DFT results

In2GaAsSb2 (space group P-4m2), at 6 GPa | GGA-PBEsol | lowest zone-centre optic mode frequency (negative when imaginary) 16.27 cm⁻¹
tetragonal F4 La2 O2 Sr1 (space group I4/mmm) | GGA-PBEsol | lowest zone-centre optic mode frequency (negative when imaginary) -29.91 cm⁻¹ | mean high-frequency relative permittivity 3.493 | polarization-averaged long-wavelength refractive index 1.869 | birefringence (ne − no) -0.049
tetragonal Ag1 Au2 Zn1 (space group P4/mmm) | MACE-MPA-0 (machine-learned potential) | lowest zone-centre optic mode frequency (negative when imaginary) 56.05 cm⁻¹
monoclinic As1 Au2 Cs3 K1 P1 (space group Pm), (001) plane strained biaxially by +2%, remaining dimensions unchanged | r²SCAN | lowest zone-centre optic mode frequency (negative when imaginary) 28.18 cm⁻¹
tetragonal ordered Cs0.5Rb1.5Se (space group P-4m2), cell parameters taken from CsRb3S2 | HSEsol | lowest zone-centre optic mode frequency (negative when imaginary) 52.20 cm⁻¹
cubic Cu7 Sn1 (space group Fm-3m) | r²SCAN | lowest zone-centre optic mode frequency (negative when imaginary) 80.54 cm⁻¹
marcasite-type RuSb2 | GGA-PBEsol | lowest zone-centre optic mode frequency (negative when imaginary) 88.44 cm⁻¹
Mg4YSc3Ir2 (space group Amm2) | GGA-PBEsol | lowest zone-centre optic mode frequency (negative when imaginary) 82.03 cm⁻¹